According to PBEsol, LiYPd2P2 (P63/mmc) has a net magnetic moment μ of 0.00 μB/atom.
According to r²SCAN, BeHfRu2 (No. 225) has a formation enthalpy of -0.36 eV per atom.
According to r²SCAN, Cl6TeTl2 (No. 225) has a CBM effective mass of 0.59 m_e.
At the r²SCAN level, CaLuSe2 (I41/amd) shows a net magnetic moment μ of 0.00 μB/atom.
According to r²SCAN, α-mercurous molybdate (No. 15) has a computed bandgap of 2.05 eV.
When Tl5Te3 (I4/mcm) is measured, the formation enthalpy is -216.7 kJ/mol (298 K). According to r2SCAN+rVV10, Tl5Te3 (I4/mcm) has a formation enthalpy of -0.34 eV per atom.
At the the Bethe-Salpeter equation (on r2SCAN's bands) level, CsBrF6 (caesium hexafluorobromate) (No. 148) shows a BSE-calculated electron–hole binding energy of the lowest-lying spin-singlet exciton of 2.535 eV, a splitting between the lowest singlet and the lowest bright exciton of 0.000 meV, an energy of the first non-dark singlet exciton relative to the lowest singlet of 0.000 meV, a total oscillator strength of the lowest bright exciton of 1.08 per nm³, a f_osc (first bright exciton, optimal polarization) of 1.6 per nm³ and a singlet–triplet exchange splitting of the lowest exciton of 1781.7 meV.
According to r²SCAN, CaN2Sn (No. 166) has a DOS effective mass of electrons m_de of 0.20 m_e, an effective electron mass m_n* in the direction of lowest mass of 0.20 m_e, an effective electron mass m_n* in the direction of largest mass of 0.23 m_e, a vertical energy gap from the conduction band edge to the next band up of 2.34 eV, a m*_DOS,h of 2.89 m_e and a smallest principal effective mass of holes of 0.64 m_e.
At the PBEsol level, Ba2PdRh3 (No. 166) (wavelength: 633, thickness: 10) shows an average C_abs/V of a small sphere in water (λ = 700–1350 nm) of 5.2 μm² per μm³ and an average interband ε_2 from 800 to 2500 nm of 41.3.
At the r²SCAN level, BiB3O6 (BiBO) (No. 122) shows a formation enthalpy of -2.24 eV per atom.
At the r2SCAN, for the best-conducting or the mean polarisation level, N2ScTi (No. 129) shows a lowest plasmon excitation energy (polarization-averaged or polarized along the best-conducting direction) of 1.89 eV.
At the PBEsol level, Cu3Te12Zr5 (No. 164) shows a formation enthalpy of -0.66 eV per atom.